{"compound": "bare Cu(111)", "system": "reaction Ru(EtCp)2 → Ru(EtCp)* + EtCp* (Ru(EtCp)2 = bis(ethylcyclopentadienyl)ruthenium) at a full inhibitor layer of 1,3-diisopropylimidazol-2-ylidene (bound by IiPr → IiPr*; 1.3 per nm²), less one molecule per cell,, 1.48 nm² cell", "method": "r²SCAN+rVV10", "remark": "not checked against measurements", "transition-state energy (relative to the separated reactants) [eV]": 0.96, "activation barrier (from the adsorbed state) [eV]": 2.18, "reaction energy (from the separated reactants to the adsorbed products) [eV]": -0.76}
{"compound": "clean TiN(100) surface", "system": "reaction [C6H13S]* + Mo(CO)6 → [C6H13S]Mo(CO)5* + CO at a full inhibitor layer of hexanethiol (bound by HexSH → C6H13S* + ½ H2; 5.6 per nm²), less one molecule per cell,, 1.78 nm² supercell", "method": "rev-vdW-DF2//r²SCAN+rVV10", "remark": "not checked against measurements; a higher saddle may lie on the way; from a constrained structure, not a true saddle", "transition-state energy (relative to the separated reactants) [eV]": 2.79, "activation barrier (from the adsorbed state) [eV]": 3.22}
{"compound": "bare W(110)", "system": "reaction HfCp(OMe)3 → Hf(C5H5)(OMe)2* + OMe* (HfCp(OMe)3 = (cyclopentadienyl)trimethoxohafnium) at a full inhibitor layer of butanethiol (bound by BuSH → C4H9S* + ½ H2; 6.1 per nm²), 1.48 nm² cell", "method": "optB88-vdW//r²SCAN+rVV10", "remark": "not checked against measurements; from a constrained structure, not a true saddle; the inhibitors move aside, over an unknown barrier", "transition-state energy (relative to the separated reactants) [eV]": 7.24, "activation barrier (from the adsorbed state) [eV]": 7.83, "shift of the transition-state energy by the inhibitor (inhibited less uninhibited surface, each at its best site) [eV]": 10.06}
{"compound": "bare Ru(0001)", "system": "reaction Hf(MeCp)2Me2 → C14H19Hf* + H* (by C-H scission; Hf(MeCp)2Me2 = dimethylbis(methylcyclopentadienyl)hafnium) at a full inhibitor layer of (dimethylamino)trimethylsilane (bound by SiMe3(NMe2) → SiC5H14N* + ½ H2; 1.9 per nm²), 1.57 nm² cell", "method": "rev-vdW-DF2//r²SCAN+rVV10", "remark": "not checked against measurements; the inhibitors move aside, over an unknown barrier", "transition-state energy (relative to the separated reactants) [eV]": 0.98, "activation barrier (from the adsorbed state) [eV]": 1.63, "shift of the transition-state energy by the inhibitor (inhibited less uninhibited surface, each at its best site) [eV]": 3.07, "reaction energy (from the separated reactants to the adsorbed products) [eV]": 0.28}
{"compound": "methylated a-SiO2 (SiOCH model) with 2.8 Si-CH3 and 1.4 OH per nm²", "system": "reaction O-H* + Ru(EtCp)2 → O-Ru(EtCp)* + EtCpH (Ru(EtCp)2 = bis(ethylcyclopentadienyl)ruthenium) at a full inhibitor layer of (3-aminopropyl)triethoxysilane (bound by APTES + H* → SiC7H18NO2* + C2H6O; 0.7 per nm²), 1.45 nm² supercell", "method": "rev-vdW-DF2//r²SCAN+rVV10", "remark": "not checked against measurements; one patch of a glass that a learned potential made; the slab may have a lower form", "transition-state energy (relative to the separated reactants) [eV]": 1.97, "activation barrier (from the adsorbed state) [eV]": 2.73, "shift of the transition-state energy by the inhibitor (inhibited less uninhibited surface, each at its best site) [eV]": 0.77, "reaction energy (from the separated reactants to the adsorbed products) [eV]": 1.20, "reaction energy (from the separated reactants to the separated products) [eV]": 2.62}
{"compound": "amorphous HfO2 with 6.7 OH per nm², carrying the product of O-H* + Mo(NtBu)2(NMe2)2 → O-Mo(NtBu)2(NMe2)* + HNMe2", "system": "reaction Mo(NtBu)2(NMe2)* + H2 → MoH(NtBu)2* + HNMe2, 2.39 nm² cell", "method": "r²SCAN+rVV10", "remark": "not checked against measurements; one patch of a glass that a learned potential made", "transition-state energy (relative to the separated reactants) [eV]": 1.19, "reaction energy (from the separated reactants to the adsorbed products) [eV]": -0.09, "reaction energy (from the separated reactants to the separated products) [eV]": 0.87, "desorption energy of the gaseous product [eV]": 0.96}
{"compound": "bare Mo(110) slab", "system": "reaction Ru(cymene)(chd) → C16H21Ru* + H* (by C-H scission; Ru(cymene)(chd) = (1,3-cyclohexadiene)(p-cymene)ruthenium), 1.12 nm² supercell", "method": "optB88-vdW//r²SCAN+rVV10", "remark": "r2SCAN+rVV10 missed its lab check on barriers; crowded by its periodic images", "transition-state energy (relative to the separated reactants) [eV]": -2.87}